Calculations on Ba2LiAgP2 (C2/m, no. 12) with r2SCAN+rVV10 yield a volume per atom of 25.5 Å³ per atom.
With DFT-LDA, we obtain for Ba5SrS2Se4 (C2/m, no. 12) (remark: doubtful: it includes the strain energy of another functional's geometry) an E_form of -2.13 eV per atom.
With r2SCAN+D3(BJ), we obtain for ScFClI (R3m, no. 160) a B_0 of 34 GPa.
Calculations on Fr5HF4 (I4/m, no. 87) with DFT (PBEsol) yield a softest optical mode frequency at q = 0 (negative if unstable) of 37.32 1/cm, a mean clamped-ion dielectric constant of 2.859, a directionally averaged long-wavelength refractive index of 1.691 and an optical birefringence (extraordinary minus ordinary) of 0.015.
As measured, CdS (F-43m) has a band gap of 2.42 eV (sphalerite, 298 K). Calculations on zinc-blende CdS (F-43m) with HISS yield a calculated bandgap energy of 2.57 eV.
With DFT-LDA, we obtain for K2OsO2Br3Cl (Fmm2, no. 42) (remark: doubtful) a directionally averaged hole effective mass (harmonic mean) of 1.788 m0.
With DFT (PBEsol), we obtain for RbMgSb (P4/nmm, no. 129) a Θ_D (elastic) of 195.0 K.
With r2SCAN meta-GGA, we obtain for ScInAl2N4 (C2/m) (at 4 GPa) (remark: without LO-TO splitting) a highest optical phonon frequency at Γ of 690 1/cm.